First-principles data

Crystal	Space group	Case	Functional	Remark	Result
low-density amorphous structure of InGaZnO₄ at 5.24 grams per cubic centimetre	-	O atom (bonded to 2 In and 1 Zn; 2.79 Å from the defect) at an O vacancy with one H 3.1 Å away (charge -1; as H on metal; the missing O was bonded to 1 In, 2 Ga and 1 Zn; the metals nearest to the vacant site are Zn at 1.6 Å, In at 2.0 Å, Ga at 2.3 Å, In at 3.2 Å and Ga at 3.4 Å)	HSE06 on r²SCAN geometries	such values missed their lab check; a learned potential made the glass; it may ionize in a larger cell; metals trap two of the electrons, and in HSE06 such forms are almost never as stable as charge +1	¹⁷O quadrupole coupling C_Q (eQV_zz/h) 4.65 MHz
structurally amorphous Ni₃₀Al₄₅O₂₅	-	melt-quench model, fixed atomic positions	r²SCAN + Kubo-Greenwood on PBEsol geometries	this method missed its lab check on glasses; its elements have begun to separate, so it may depend on the cell's size; a learned potential made the glass	residual resistivity 264 micro-ohm cm
otherwise H-covered Si(001)-2×1	-	band of the Si-Si stretch of SiH3 bonded to Si (mixed with the motion of the slab's own bonds; one mode per cell) at the reacting site after the step SiH3CH3(g) → SiH3* + CH3* (at the two atoms of one dimer (bare Si and bare Si)), 2.4 nm² cell	r²SCAN+rVV10	the product may have lower forms	mean bond distance of the stretching bonds 2.334 angstrom; longitudinal interatomic force constant (Cartesian IFC) of the bond 9.1 eV/Å²; fraction of the band's vibrational character from the assigned motion 75 %
O vacancy with added NH near the interface of monoclinic HfO₂(001) on amorphous SiO₂	-	6.2 Å deep in a-SiO₂, measured from interface 1	HISS	one site in one model; the same calculation in HSE06 missed its lab check	CTL (+1/0) relative to the m-HfO₂ VBM 1.26 eV
Ir_Rh in RhAl(110) (Al/Rh-terminated, site depth 0.2 Å)	-	-	rev-vdW-DF2	this method missed its lab check on pure metals; reference state: run without spin, though it may be magnetic	impurity segregation energy, E(this site) − E(same site type 4.3 Å deep) 0.00 eV
2×2 Al adatom structure of clean AlN(000-1)	-	reaction N2H4(g) → NH2* + NH2* (dissociative adsorption; NH2 goes to the Al adatom and NH2 to the N rest atom) at an adatom and the nearest rest atom (bare Al and bare N), periodic surface cell, 1.00 nm²	r²SCAN+rVV10	-	Bader charge on the reacting Al atom in the transition state 2.49 e
germanium-I	-	Co at an interstitial site, net charge: +1, number of unpaired electrons: 2	DFT (PBEsol)	the host's gap nearly or wholly closes in this functional; sensitive to a small gap between the defect's levels	Co–Ge bond-stretching force constant (4 nearest Ge neighbours) 2.1 eV/Å²; Co–Ge stretching force constant for the 5th to 10th nearest Ge atoms 0.5 eV/Å²
molybdenum disilicide (MoSi₂)	I4/mmm	P at an interstitial site, another low-energy configuration, P with 4 Si and 3 Mo neighbors and 0.73 Å from the closest Si site of the perfect crystal, host Si pushed off-site	r2SCAN meta-GGA	-	P vibrational energy ħω (lowest of three modes, frozen host lattice) 41 meV; energy quantum of the second-highest of the three localised phosphorus vibrations with the host held fixed 48 meV; highest vibrational mode energy ħω of P (host atoms fixed) 62 meV